First-principles data

When electron-attachment-induced NSi2H6 loss from gas-phase SiCl3(NSi2H6) giving SiCl3⁻ is calculated with ωB97M-V//ωB97X-D3(BJ) (remark: not checked against measurements), the thermochemical onset at 0 K is 1.98 eV. When the sublimation 1/2 In2(C2H6NO)2(Me)4(s) → InC4H12NO(g) (C2H6NO has SMILES CN(C)[O-]) (hypothetical molecular crystal isostructural with its gallium counterpart, space group P21/c, 2 formula units per primitive cell) is calculated with PBE0-D4//rev-vdW-DF2 (remark: the same calculation in rev-vdW-DF2 missed its lab check on differences between like compounds; the real compound may be bridged, and far less volatile), the ΔE_sub (static, no vibrations) is 128.7 kJ/mol and the enthalpy of sublimation at 298 K is 122.2 kJ/mol. When Re on Sn's site in rutile SnO2 [P42/mnm] (charge +3, atom: O with 1 Re at 1.88 Å and 2 Sn at 2.23 Å, 1.9 Å from the defect) is calculated with HSE06 ΔSCF on r2SCAN geometries (remark: such values missed their lab check), the change in oxygen 1s binding energy from its perfect-crystal value is 1.75 eV. When the Ne + Ag system (two neutral atoms in free space) (classical trajectories on the repulsive branch of the lowest potential curve found, at the stated c.m. energy) is calculated with scalar-relativistic r2SCAN (remark: not checked against measurements), the transport cross-section σtr at E = 100 eV is 3.31 Å², the transport cross-section σtr at E = 300 eV is 1.93 Å², the transport cross-section σtr at E = 1000 eV is 0.961 Å² and the transport cross-section σtr at E = 3000 eV is 0.451 Å². When a Si substitutional on Ru (Si_{Ru}) in Ru2Al3 [No. 139] is calculated with RPBE + defect scattering theory (remark: not checked against measurements), the average residual resistivity per at.% over crystal directions, dilute limit is 56.9 μΩ cm per at.%. We ran HSE06 on r2SCAN+rVV10 geometries on indium-doped wurtzite Al0.67Sc0.33N (4.17% of cation sites) (σ = 0, Al30Sc16In2N48 SQS (one configuration), homogeneous P reversal, wurtzite → h-BN-like → inverted wurtzite) and found that its theoretical bandgap energy (at the transition state) is 2.92 eV. When an H atom (neighbours Ga at 1.55 Å (which has 4 O), Ga at 1.86 Å (3 O); nearest O at 2.42 and 2.55 Å) at an O vacancy holding one H (charge -1; as H on metal; the missing O was bonded to 3 Ga; nearest metals Ga at 1.6 Å, Ga at 1.8 Å, Ga at 2.1 Å, Ga at 3.4 Å and Ga at 3.4 Å) in a-Ga-Zn-O (cation ratio Ga:Zn = 5:1) is calculated with LAK on r2SCAN geometries (remark: such values missed their lab check, which had only other elements; a learned potential made the glass; metals trap two of the electrons, and in HSE06 such forms are almost never as stable as charge +1), the ²H NMR quadrupolar coupling parameter C_Q is 0.110 MHz and the quadrupolar asymmetry is 0.02. We ran LAK on r2SCAN geometries on Sb-doped SiGe (F-43m, 2.2×10²⁰ cm⁻³, 0.926% of Ge sites substituted) (atomically ordered alloy, neutral dopants on a regular lattice, r2SCAN cell of the dopant-free crystal, SOC off) (remark: not checked against measurements) and found that its rigid-band Fermi level above the CBM of the pristine host at the same electron density is 0.103 eV and its Fermi-level DOS of the undoped crystal in the rigid-band approximation (RBA) at the same electron density n is 3.3e+21 per eV per cm³. When a rutile TiO2 supercell (8 formula units) with 1 Ga substituting for Ti and 1 Cl for O (lowest-energy configuration found, relaxed to zero stress, space group Cm) is calculated with HSE06 on r2SCAN+rVV10 geometries (remark: not checked against measurements), the theoretical bandgap energy is 3.68 eV. We ran HSE06 ΔSCF on r2SCAN+rVV10 geometries on a surface O atom (bonded to 2 Al, and to Hf of the adsorbate; level with the adsorbate-free surface's top heavy atom; one of 2 alike) beside the adsorbed product of the step O-H* + O-Hf(NEtMe)3* → (O)2Hf(NEtMe)2* + HNEtMe (earlier: Hf(NEtMe)4 binds at O-H and loses NEtMe as HNEtMe) on α-Al2O3 (0001) (hydroxylated, bridging OH: 15.3 nm⁻²) (areal coverage of 0.73 per square nanometer) (remark: its lab check passed, but had no case like this; the product may have lower forms) and found that its O 1s core-electron binding energy (CEBE) from the adsorbate-free substrate's vacuum level on a scale anchored to one measured line is 534.05 eV and its O 1s CLS relative to the substrate component is -0.11 eV. We ran LAK on r2SCAN geometries on a Zn atom (bonded to 4 O at 1.86 to 2.08 Å) in amorphous InGaZnO4 (cooled at 3 K/ps) (defect-free, quenched sample 3) (remark: such values missed their lab check; a learned potential made the glass; the sign means little, as η is near 1) and found that its ⁶⁷Zn quadrupolar coupling constant C_Q is 32.1 MHz. We ran LAK on r2SCAN+rVV10 geometries on 2H-MoTe2 (P63/mmc) doped on the Mo site to Ta/(Ta + Mo) = 12.5% (1.6×10²¹ cm⁻³) (layered bulk, neutral dopants in a periodic supercell, undoped r2SCAN+rVV10 lattice parameters, without SOC) (remark: not checked against measurements) and found that its energy of the conduction valley at K relative to the band edge (undoped host) is 0.171 eV, its change on doping in the energy of the conduction valley at K relative to the band edge is 0.030 eV, its depth of the valence valley at K below the valence band edge (undoped host) is 0.025 eV and its change on doping in the depth of the valence valley at K below the valence band edge is -0.053 eV.